Within HSE06 hybrid DFT, Al_Se in free-standing monolayer 2H-MoSe2 (remark: such sites, shapes and spins missed their lab check) is found to have a nearest-neighbour Al–Mo distance in charge state -1 of 2.48 Å and an Al Bader charge, charge state -1 of 1.47 e.